{"compound": "PaCu4Al2", "space_group": "I4/mmm", "method": "r2SCAN meta-GGA", "ε″ (interband, 3 eV)": 15, "ε″ (interband, 5 eV)": 10}
{"compound": "Mg4RhCu intermetallic", "space_group": "I422, tetragonal", "method": "r2SCAN meta-GGA", "ε″ (interband, 0.5 eV)": 110, "ε″ (interband, 0.75 eV)": 95, "ε″ (interband, 1 eV)": 61, "ε″ (interband, 1.25 eV)": 30, "ε″ (interband, 1.5 eV)": 18, "ε″ (interband, 2 eV)": 15}
{"compound": "La2ScPt3Si4", "space_group": "P-4m2", "method": "r2SCAN meta-GGA", "ε″ (interband, 0.5 eV)": 50, "ε″ (interband, 0.75 eV)": 24, "ε″ (interband, 1 eV)": 17, "ε″ (interband, 1.25 eV)": 20, "ε″ (interband, 1.5 eV)": 19, "ε″ (interband, 2 eV)": 15}
{"compound": "TiNbMoRh intermetallic", "space_group": "P4mm, tetragonal", "method": "r2SCAN meta-GGA", "ε″ (interband, 0.5 eV)": 92, "ε″ (interband, 0.75 eV)": 68, "ε″ (interband, 1 eV)": 57, "ε″ (interband, 1.25 eV)": 53, "ε″ (interband, 1.5 eV)": 48, "ε″ (interband, 2 eV)": 40}